At the PBE+D3(BJ) level, 2H-WSe2 (P63/mmc) (+2% biaxial strain in the (0001) plane) shows a lowest zone-center optical phonon frequency (negative if imaginary) of 25.47 1/cm.

According to PET-OMAD-S (machine-learned potential), HfSn₃Se₈ (Pm3̄m) has a lowest zone-center optical phonon frequency (negative if imaginary) of -109.8 1/cm.

At the PBE level, Cu3PBi (Pmm2) shows a lowest zone-center optical phonon frequency (negative if imaginary) of 49.61 1/cm.

At the SevenNet-l3i5+D3(BJ) (machine-learned potential) level, Pb₂CaI₆ (P3m1) shows a lowest zone-center optical phonon frequency (negative if imaginary) of 10.97 1/cm.

According to LCBOP (force field), a sheet of C (uniaxial strain of -1.5% parallel to the shortest primitive vector) has a lowest zone-center optical phonon frequency (negative if imaginary) of 816.0 1/cm.

According to PBE, ordered W₀.₅Mo₀.₅O₃ (P4mm) (at 1.5 GPa) has a lowest zone-center optical phonon frequency (negative if imaginary) of -329.4 1/cm.

At the SevenNet-l3i5 (machine-learned potential) level, a sheet of NbO₂ shows a lowest zone-center optical phonon frequency (negative if imaginary) of 142.3 1/cm.

According to MACE-MPA-0 (machine-learned potential), CsInSe (Cmcm) has a lowest zone-center optical phonon frequency (negative if imaginary) of -72.95 1/cm.